Computed values

RPBE gives diffusion of the O interstitial or interstitialcy along the (0001) twin boundary in WC-type TaN (remark: not checked against measurements) a segregation energy referenced to the identical defect in bulk TaN (negative values favor segregation) of 0.11 eV.